* NaO in P-62m: PBEsol static relative permittivity 5.8
* Mn3IrC in P-4m2: PBE magnetic moment per atom 0.00 μB per atom
* ScZnAlO₄ in R3m, -3% biaxial strain in the (0001) plane: vdW-DF-cx effective mass of electrons 0.43 m_0
* Y2InGaO6 in R3, at 12 GPa: WC (remark: doubtful) orientationally averaged effective hole mass (harmonic average) 2.357 m_0
* InGaAlAs₃ in Cm: PBEsol mean atomic volume 24.5 Å³ per atom
* LuNi2B2C in I4/mmm: r2SCAN density of states within about 0.2 eV of the Fermi energy 0.474 states/eV per atom
* InGaP2 in P3m1, -1.6% biaxial strain in the (0001) plane: PBE theoretical band-gap energy 0.79 eV [measured: unstrained InGaP2 (phase not stated): band gap = 1.8 eV]
* HgCuBr₂ in P-4m2: LDA density of states within about 0.2 eV of the Fermi energy 0.611 states/eV per atom, mean Fermi speed 2.483 10⁵ m/s
* NiBr₂, 2D sheet: PBE maximum local spin moment 1.389 μB
* WMoGe2Si2 in P4mm: PET-OMat-S (machine-learned potential) lowest optical phonon frequency at Γ (imaginary shown as negative) 131.1 cm⁻¹
* Na₂HPO₄ in P2₁, -1% uniaxial strain along [010]: r2SCAN mean atomic volume 11.1 Å³ per atom
* AlPS2Te2 in C2: PBE+D3(BJ) B0 14 GPa
* HfVSiGe in Pmm2, +1.2% biaxial strain in the (001) plane: PBEsol mean atomic volume 15.9 Å³ per atom
* Mn₂PtZn in P4/mmm: SevenNet-l3i5 (machine-learned potential) ΔHf -0.22 eV/atom
* LaCo₃B₄O₁₂ in R32: LAK effective mass of electrons 2.25 m_0
* In₅N₂P₃ in Imm2: MACE-MPA-0 (machine-learned potential) ΔHf -0.02 eV/atom